First-principles data

Q: What does rev-vdW-DF2 give for cyclo[CH2CH2CHCHCH] adsorbed on Mo(111)?
A: The shortest adsorbate-to-substrate C–Mo bond distance is 2.22 Å, the shortest adsorbate-to-substrate H–Mo bond distance is 2.03 Å, the maximum C-C bond length within the adsorbate is 1.54 Å and the intra-adsorbate C–H bond length is 1.18 Å.